Computed values

Task: estimate the HSE06 result for a (010) slab of alpha-calcium zinc phosphate (outermost layer O, subsurface Zn, from the bulk band edges).
Answer: ionization potential 8.35 eV

Task: estimate the r2SCAN result for a (31$\bar{1}$) slab of Sr$_2$Hf$_3$O$_8$ [C2/m] (outermost layer 2 O, subsurface Hf, from the bulk band edges).
Answer: ionization potential 6.56 eV

Task: estimate the r2SCAN result for the (310) surface of Sr2DyCu2GaO7 [Ima2] (ending in Cu over SrO2, from the bulk band edges) (remark: 4f levels left out).
Answer: ionization potential 4.44 eV

Task: estimate the r2SCAN result for the (10-1) Ca2LaRuO6 surface [Pc, #7] (top layer O, then O, O and CaLaRu, from the bulk band edges).
Answer: ionization potential 5.13 eV

Task: estimate the HSE06 result for the (110) surface of AgPtTeO6 [C2/c] (ending in PtO (out of PtTeO2) over half a plane of O, half a plane of O, TeO (out of PtTeO2) and O, from the bulk band edges).
Answer: ionization potential 6.60 eV

Task: estimate the r2SCAN+U result for a (100) slab of NaFe(SO$_4$)F·2H$_2$O [P2$_1$/m] (outermost layer 2 H, subsurface Na, from the bulk band edges).
Answer: ionization potential 5.21 eV

Q: What does HSE06 give for a (100) slab of low-barium disilicate (outermost layer Ba, subsurface 2 O, from the bulk band edges)?
A: The ionization potential is 6.01 eV.

Q: What does HSE06 give for the (11-20) surface of Ba2BiSbO6 [R-3] (ending in half a plane of O over O, from the bulk band edges)?
A: The ionization potential is 5.51 eV.

Q: What does HSE06 give for the (10-10) surface of hexagonal Li3P [P63/mmc] (ending in half a plane of Li over Li2P, from the bulk band edges)?
A: The ionization potential is 3.28 eV.

Q: What does r2SCAN give for a (001) slab of ZnGa$_2$TeS$_3$ [P1] (outermost layer a half-occupied layer of Ga, subsurface 2 S, from the bulk band edges)?
A: The ionization potential is 6.55 eV.

Task: estimate the r2SCAN result for a (111) slab of Y$_2$ScCrS$_6$ [P2$_1$/c] (outermost layer S, subsurface 3 S, from the bulk band edges).
Answer: ionization potential 6.32 eV

Q: What does HSE06 give for the (001) surface of YInO3 [Pnma] (ending in O over 2 O and Y, from the bulk band edges)?
A: The ionization potential is 6.35 eV.